Simulation summary

Task: estimate the r²SCAN, from the Fermi surface result for Ca2Si3 (space group Cmcm).
Answer: ⟨ωp⟩ 3.60 eV

Q: What does r²SCAN, from the Fermi surface give for PbNi2InO6 (space group R3)?
A: The ⟨ωp⟩ is 2.10 eV.